At the DFT (r2SCAN) level, OsRh6Ir4 (space group C2/m) shows an energy of formation of 0.0 eV per atom.

According to DFT (PBE), the (211) surface plane of tetragonal Rh2B (space group I4/mcm, no. 140) has a surface energy of 1.4 J/m².